Simulation summary

Crystal & Case & Method & Attractive force drawing Zn(SH) back to the surface after 92.92 fs [eV/Å] & Attractive force drawing Zn(SH) back to the surface after 112.72 fs [eV/Å] & Attractive force drawing Zn(SH) back to the surface after 134.72 fs [eV/Å] & Attractive force drawing Zn(SH) back to the surface after 161.12 fs [eV/Å] & Attractive force drawing Zn(SH) back to the surface after 191.92 fs [eV/Å] & Attractive force drawing Zn(SH) back to the surface after 229.32 fs [eV/Å] \\
\hline
zinc-blende ZnS(110), with one H2S for each top Zn, a third of them split into SH and H & recoil ejection of Zn(SH) from the surface, recoil: 10.83 eV to whole Zn(SH), direction: outward normal, Zn-S bonds to surface: 3, depth of group's Zn below highest atom: 2.71 Å, cell: 1.22 nm², temperature: 0 K, one trajectory & r2SCAN molecular dynamics & 1.86 & 1.75 & 1.28 & 1.03 & 0.75 & 0.48 \\